DFT results

monoclinic HfO2 [P21/c], Cu on Hf's site, charge 0, spin 1/2, about C1 symmetry, nucleus: O with 3 Hf at 2.06 to 2.16 Å and 1 O at 2.35 Å, 2.35 Å from the atom with the most spin by DFT-HSE06 (remark: a lower, rearranged state exists) => isotropic hyperfine parameter a for ¹⁷O -35.8 MHz, oxygen-17 anisotropic hyperfine constant b, defined by A∥ = a + 2b -31.1 MHz, ¹⁷O quadrupole coupling constant -2.36 MHz, EFG asymmetry parameter η 0.46, Voronoi spin population of the atom 0.181 electrons, local s-channel spin population (PAW-sphere projection) 0.006 electrons
rutile germanium oxide [P42/mnm, no. 136], Zn_{Ge} defect, ground-state structure at each charge state q by DFT-HSE06 (remark: not checked against measurements) => algebraically smallest eigenvalue of P_ij, the elastic dipole tensor, in the -2 charge state with E_F at the valence-band edge (positive if the crystal expands) 7.5 eV, middle principal elastic dipole moment at charge -2, Fermi level at VBM (sign convention: positive expands the crystal) 14.4 eV, largest principal elastic dipole component, q = -2, Fermi level referenced to and set at the VBM (positive sign for lattice dilation) 16.5 eV
surface step CH3C(O)NCH* + O* → CH3C(O)NC* + OH* on the (10-15) face of ruthenium by r²SCAN+rVV10//rev-vdW-DF2 (remark: the same calculation in rev-vdW-DF2 missed its lab check) => E_TS − E_IS, with the reactants adsorbed separately as the initial state 1.42 eV
gaseous SnH2(AsH3)⁻, doublet, anion of: (arsine)dihydridotin by ωB97X-D3(BJ) => distance from central Sn to ligand H 1.792 Å, distance between the tin and arsenic atoms 3.326 Å, min ∠As-Sn-H 85 °, widest angle at tin between Sn–As and Sn–H bonds 96 °, H–Sn–H valence angle 92 °
HfZrO4 [Pc], Mg migration by the interstitial mechanism, an ordered alloy, path: the lowest for long-range travel along one line, charge +2 by DFT-r2SCAN (remark: not checked against measurements) => barrier height for migration 2.46 eV
carbon (C) [Fd-3m, no. 227], Hf on C's site at the intrinsic stacking fault on (111), charge state 0, relative to its bulk site by r²SCAN (VASP) (remark: not checked against measurements) => site energy at 0.3 Å from the fault center (hexagonal stacking) -1.038 eV, site energy at 1.8 Å from the fault center (hexagonal stacking) -0.140 eV, segregation energy in a cubic-stacked layer 2.3 Å from the fault centre -0.735 eV, segregation energy in a cubic-stacked layer 3.9 Å from the fault centre 0.243 eV, segregation energy in a cubic-stacked layer 10.1 Å from the fault centre 0.000 eV
PtAl2 [Fm-3m], C trapped at a vacancy of Pt by DFT-r2SCAN (remark: not checked against measurements; a lower, broken-up form of the interstitial isn't counted) => common logarithm of the vacancy content per matrix atom that puts half of the C in C–vacancy complexes at 100 °C -38.3, common logarithm of the vacancy content per matrix atom that puts half of the C in C–vacancy complexes at 400 °C -21.7, common logarithm of the vacancy content per matrix atom that puts half of the C in C–vacancy complexes at 800 °C -14.0
cleavage of cyclo[CH(SiH)CHCHCHCH]* to give C5H5* and SiH* over Si-terminated PtSi(011) (unit cell with b < a < c) by RPBE//rev-vdW-DF2 (remark: not checked against measurements) => ΔE of reaction with adsorbates at infinite separation 0.32 eV
*CCHCHCHCHC → *CHCHCHC + *CHC on the Si-terminated (111) facet of C54-TiSi2 by optB88-vdW//rev-vdW-DF2 (remark: not checked against measurements; the surface itself rearranges) => ΔE of reaction with adsorbates at infinite separation 0.35 eV
an extra F atom in amorphous WSi2, in one cell, at the highest saddle of the easiest endless path, with nearby atoms Si 1.69, Si 2.31, Si 2.60 Å away by DFT-r2SCAN (remark: a learned potential made the glass; no mode is imaginary here, as the unstable one also moves the host) => F vib. freq. (lowest of 3, fixed host) 114 cm-1, rigid-host ν_vib(F) for the middle of the three modes 194 cm-1, highest of the three local vibrational mode (LVM) frequencies of F in the frozen host 464 cm-1
amorphous In-Ga-Zn oxide (In:Ga:Zn = 3:1:1), O atom (bonded to 2 Ga; 3.18 Å from the defect) at interstitial H (charge -1; as H on metal; nearest metals In at 1.8 Å, In at 2.2 Å, Ga at 2.9 Å, In at 3.0 Å and Zn at 3.7 Å) by HSE06 on r²SCAN geometries (remark: such values missed their lab check; a learned potential made the glass; usually not the lowest form at this charge; includes a lasting rearrangement of the glass) => ¹⁷O C_Q -6.37 MHz
methylated amorphous SiO2 (a model of SiOCH), with 2.8 Si-CH3 and 1.4 OH per nm², RuO4 adsorbed on a full inhibitor layer of 1,3-dimethylimidazol-2-ylidene (bound by IMe + H* → C5H9N2*; 0.7 per nm²), 1.45 nm² cell by rev-vdW-DF2//r²SCAN+rVV10 (remark: not checked against measurements; one patch of a glass that a learned potential made; the slab may have a lower form) => adsorption energy for molecular (undissociated) adsorption, negative if favorable -0.35 eV